Calculated properties

## monoclinic HfO2 (space group P21/c), C on O's site next to Sn on Hf's site, charge -1, spin 1/2, on the O site with 4 Hf at a mean 2.20 Å, about C1 symmetry, nucleus: Sn with 5 O at 2.05 to 2.34 Å and 1 C at 2.06 Å, part of the defect, 2.06 Å from the atom with the most spin
PBEsol on HSE06 geometries results
remark: this charge is never the stable one
Voronoi spin population of the atom: -0.005 electrons

## 4H-silicon carbide, complex of a silicon antisite on the carbon site and a silicon antisite on the carbon site, 4H polytype, charge +1, spin 1/2, on the hexagonal site of C and the hexagonal site of C, about Cs symmetry, nucleus: Si with 3 C at 1.86 to 1.87 Å and 1 Si at 2.22 Å, 2.22 Å from the atom with the most spin, mean of 2 alike
PBEsol on HSE06 geometries results
Voronoi spin population of the atom: 0.090 electrons